Computed values

| compound | symmetry | system | theory | remark | calculated bandgap energy [eV] | measured |
|---|---|---|---|---|---|---|
| Hf2SnS2Se4 | P3m1 | at 3 GPa | r2SCAN+D3(BJ) | - | 0.60 | - |
| trigonal Ta2VSnSe8 | P3m1, trigonal | uniaxial [11-20] strain of -3% | HSE06 hybrid DFT | - | 0.00 | - |
| AlB2-type HfB2 | P6/mmm | +2% uniaxial strain along [0001] | WC | - | 0.00 | unstrained HfB2 (P6/mmm): band gap 0 eV (a metal, no gap) |
| trigonal YCuP2S6 | P-31c, trigonal | - | HSE06+D3(BJ) | - | 2.44 | - |
| monoclinic Te2I | C2/m, monoclinic | - | HSEsol | - | 0.62 | Te2I (phase not stated): band gap 0.69 eV (single crystal, thermal gap from conductivity, electrical conductivity vs temperature) |
| tetragonal MnCoPd2Ge8 | I4mm, tetragonal | - | HSE06 hybrid DFT | not the ground state | 0.00 | - |
| K2TaNbO6 | Cm | -1% uniaxial strain along [001] | HSE06 hybrid DFT | - | 3.50 | unstrained KTa0.5Nb0.5O3 (alloy): band gap 3.6 eV |
| orthorhombic BiNbO4 | Cmc21, orthorhombic | uniaxial ε_[100] = +2%, ε_⊥ = 0 | LAK | - | 2.91 | unstrained BiNbO4 (phase not stated): band gap 3.5 eV |
| monoclinic Rb2Li2HfTe4 | C2/m, monoclinic | - | HSE06 hybrid DFT | - | 1.15 | - |
| CO2-III | - | - | DD-RSH-CAM | - | 12.43 | - |
| rhombohedral Y5Ti3N8 | R-3m, rhombohedral | uniaxial ε_[1-100] = +1.6%, ε_⊥ = 0 | DFT-LDA | - | 0.00 | - |
| monoclinic C16H28N2S2Zn | C2, monoclinic | - | DSH | - | 4.72 | - |
| monoclinic InAlPSb | P21/m, monoclinic | (001) plane strained biaxially by -2% | HSE06 hybrid DFT | - | 0.00 | - |
| rhombohedral CdGeO3 | R-3c, rhombohedral | pressure: 20 GPa | GGA-PBEsol | - | 1.94 | - |
| Ti2ZrGeO8 | I-42m | on the lattice of Hf2ZrGeO8 | DFT-LDA | - | 2.34 | - |
| tetragonal Cd3MgS3Se | P4/mmm, tetragonal | - | MS2 | - | 0.18 | - |